{"compound": "V₂MoWO₁₀", "space_group": "P4̄", "method": "r²SCAN+D3(BJ)-ATM", "remark": "not the ground state", "largest single-site spin moment (m_max) [μ_B]": 0.735, "formation energy referenced to the P4/n phases of VMoO₅ and VWO₅ [meV per atom]": 0.246}